Task: estimate the rVV10 result for FeSe3Ta (P21/m, No. 11) (remark: not the ground state).
Answer: Poisson's ratio (Hill average) 0.277

Task: estimate the rVV10 result for AsCaGeRu2 (I4mm, No. 107).
Answer: volume 19 Å³ per atom

Task: estimate the PET-OMat-S (machine-learned potential) result for Mo3Ir (Pm-3n) (+1% uniaxial strain along [111]).
Answer: energy relative to the unstrained cell 0.916 meV/atom and uniaxial stress, positive in tension 1.845 GPa

Task: estimate the MACE-MPA-0 (machine-learned potential) result for Ga2LaNi4Zr (P-6m2, No. 187).
Answer: elastic constant C44 39.40 GPa, Poisson's ratio (Hill average) 0.312, longitudinal speed of sound in a polycrystal 4.484 km/s, transverse speed of sound in a polycrystal 2.342 km/s and elastic Debye temperature 307.8 K